| formula | symmetry | functional | remark | net spin moment [μB per atom] |
|---|---|---|---|---|
| Bi₄O₅Se | No. 15 | r2SCAN+rVV10 | - | 0.00 |
| Fr2Rb2OBr2 | P-62m | r2SCAN+rVV10 | - | 0.00 |
| CaHfF6 | Fm-3m | r2SCAN0 | - | 0.00 |
| BaPd₂Sn₂ | No. 129 | r²SCAN | - | 0.00 |
| Hf2VCo5B2 | P4/mbm | r²SCAN | - | 0.35 |
| BaEr2NiO5 | Immm | r2SCAN+U | 4f moments left out | 0.00 |
| CePd₂Al₅ | No. 71 | r²SCAN | - | 0.00 |
| Mn2(SO4)3 | P212121 | r2SCAN+U | the magnetic order is undecided | 0.00 |
| MnZrO₃ | No. 148 | r²SCAN | - | 0.00 |
| Sr₄Mg₂PdGe₃ | No. 71 | r²SCAN | - | 0.00 |
| MgSc₂O₄ | No. 63 | r²SCAN | - | 0.00 |
| Cs₂MnPdCl₆ | No. 123 | r2SCAN+U | - | 0.00 |
| 2H-tungsten(IV) telluride | - | r2SCAN+D4 | - | 0.00 |
| Fe₃V₅O₁₂ | No. 146 | r2SCAN+U | - | 0.00 |
| CrF2 | Pbca | r2SCAN+U+rVV10 | - | 1.33 |
| CaRu₂P₂ | No. 139 | PBEsol | - | 0.00 |
| NaFe₂O₃ | No. 5 | r2SCAN+U | - | 0.00 |
| La₂CoAl₂O₇ | No. 113 | r2SCAN+U | - | 0.00 |
| CaMg₃Mn₄O₁₂ | No. 204 | r2SCAN+U | - | 0.00 |
| MnOsF₇ | No. 156 | r2SCAN+U | - | 0.22 |
| CsAgCl₂ | No. 127 | PBEsol | - | 0.00 |
| Li₄SmTl₃ | No. 9 | r²SCAN | 4f moments left out | 0.00 |
| Zr2Al | I4/mcm | r²SCAN | - | 0.00 |
| LuCrB₄ | No. 55 | r²SCAN | - | 0.00 |
| lutetium orthoborate | No. 62 | r²SCAN | - | 0.00 |
| Pt₅Sn | No. 164 | PBE | - | 0.00 |
| LuHfTaO₆ | No. 15 | HSE06 | - | 0.00 |
| Al5Cr3O12 | P1 | r2SCAN+U | - | 0.45 |
| NiCo(CN₂)₂ | No. 187 | r2SCAN+rVV10 | - | 0.00 |
| Rb2Fe2O3Se | R32 | r²SCAN | - | 0.00 |
| K₂TiOS₂ | No. 9 | PBE | - | 0.00 |
| KLuCl₄ | No. 13 | r2SCAN+rVV10 | - | 0.00 |